{"formula": "Mg2La3Ag (101) surface", "sg": "P4/mmm", "case": "11.0 Å film", "xc": "SG4", "density of states within about 0.2 eV of the Fermi level [states/eV per atom]": 1.099}